Computed values

crystal & space group & theory & result \\
\hline
ScMgAu$_{2}$ & Fm$\bar{3}$m & r2SCAN meta-GGA & unscreened plasma energy of free electrons 6.71 eV; lowest plasmon 10.96 eV; plasmonic quality −ε1/ε2 at 633 nm 1.2; sunlight absorbed by an opaque piece 28 %; daylight through a 10 nm film 49 %; mean interband ε2 from 800 to 2500 nm 27 \\
D024 ZrPt$_{3}$ & P6$_{3}$/mmc & r2SCAN meta-GGA & unscreened plasma energy of free electrons 2.19 eV; least unscreened plasma energy over polarisations 1.98 eV; lowest plasmon 12.90 eV; sunlight absorbed by an opaque piece 44 %; daylight through a 10 nm film 14 %; width of hyperbolic range 0.00 eV \\